Calculated properties

ScPd2Cu in P4/mmm, Cd substituting for Pd, 1 in 16 | r2SCAN meta-GGA | substitutional energy 2.4 eV
Ga3AlP2Sb2 in R3m, Cd substituting for Ga (site 1 of 3), 1 in 12 | SOGGA (remark: doubtful: it includes the strain energy of another functional's geometry) | substitutional energy 0.3 eV
Hf5Te4 in #87, In substituting for Hf (In_Hf) (13-fold site), on 1 of 15 sublattice sites | r2SCAN+SOC (remark: doubtful: it includes the strain energy of another functional's geometry) | substitutional energy 1.7 eV
Fr3TeSe in #143, Sb substituting for Se (Sb_Se), on 1 of 6 sublattice sites | HSE06 hybrid DFT | substitutional energy 1.7 eV
wolframite-type InVO4 in P2/c, Ge substituting for In, 1 in 4 | r2SCAN+D3(BJ) | substitutional energy 0.9 eV
MgCdHg2Te4 in #111, Al substituting for Cd (Al_Cd), on 1 of 4 sublattice sites | GGA-PBEsol (remark: doubtful) | substitutional energy 0.6 eV
orthorhombic silver aluminate, B substituting for Al (B_Al), on 1 of 8 sublattice sites | GGA-PBEsol | substitutional energy 1.7 eV
Pt2Te in #12, Pd substituting for Pt (Pd_Pt) (8-fold site), on 1 of 24 sublattice sites | HSE06 hybrid DFT | substitutional energy -0.2 eV
4H-zinc sulfide, W substituting for Zn (W_Zn) (site 1 of 2), on 1 of 16 sublattice sites | r2SCAN meta-GGA | substitutional energy 4.7 eV
In8P7As in #47, Ru substituting for In (Ru_In) (site 1 of 4), on 1 of 16 sublattice sites | GGA-PBEsol | substitutional energy 0.0 eV
ScIn3S6 in #146, Se substituting for S (Se_S) (site 2 of 2), on 1 of 18 sublattice sites | DFT-LDA (remark: doubtful: it includes the strain energy of another functional's geometry) | substitutional energy 0.5 eV
CuH3NCl in I213, Br substituting for Cl, 1 in 8 | r2SCAN+D3(BJ)-ATM | substitutional energy 0.4 eV